Simulation summary

Task: estimate the HISS result for W on Si's site near the interface of Si4O5N2 on Si(001) (1.4 Å into the amorphous Si4O5N2 from interface 2, at a site bonded to 1 N + 3 O, Fermi level at the VBM of Si, against bcc W and Si) (remark: one site in one model; includes a wider rearrangement of the stack; a hybrid's energy for a metal is a doubtful reference; not checked against measurements).
Answer: E^f (q = +2) 5.46 eV

Q: What does DD-r2SCAN give for a N-on-B antisite defect (NB) in c-BN (overall spin moment 1 μB when the defect charge is +1, 0 μB when it is 0)?
A: The trap level Et − Ev (0/+1) is 3.25 eV and the trap depth Ec − Et (0/+1) is 3.42 eV.